Calculated properties

With HISS, we obtain for interstitial H near the interface of amorphous HfO2 on monolayer WS2 (0.4 Å into the monolayer WS2 from interface 2, bonded to 1 O at charge +1, bonded to 1 Hf at charge -1) (remark: one site in one model; a metastable level in HSE06; the same calculation in HSE06 missed its lab check) a trap level E_t(0/-1) measured from E_V of the WS₂ monolayer of 1.32 eV.